Calculated properties

a-InGaZnO₄ (cooling rate 270 K/ps), 24 In atoms, pristine, quenched model 6 by LAK on r2SCAN geometries (remark: such values missed their lab check, which had only other elements; a learned potential made the glass) → average absolute nuclear quadrupole coupling constant C_Q of ¹¹⁵In across all sites 224 MHz, magnitude of the ¹¹⁵In quadrupole coupling constant C_Q averaged over the 10 atoms with 5 O nearest neighbors 259 MHz, magnitude of the ¹¹⁵In quadrupole coupling constant C_Q averaged over the 13 atoms with 6 O nearest neighbors 198 MHz